Computed values

We ran r²SCAN + SOC on 3R-CaGe2 (remark: The undoped crystal's own electrons and holes change the coefficient by 10 μV/K or more up to 10²⁰ per cm³ at 300 K, up to 10²⁰ at 600 K and up to 10²⁰ at 900 K, and the second set's often at heavier doping and lower temperature too. Those values, of which some even have their sign reversed, hang on the overlap, and on giving electrons and holes the same relaxation time. r2SCAN can close a real gap) and found that its thermopower of the undoped material at 300 K assuming DOS-proportional scattering is 15 uV/K, its thermopower of the undoped material at 600 K assuming DOS-proportional scattering is 54 uV/K and its thermopower of the undoped material at 900 K assuming DOS-proportional scattering is 65 uV/K.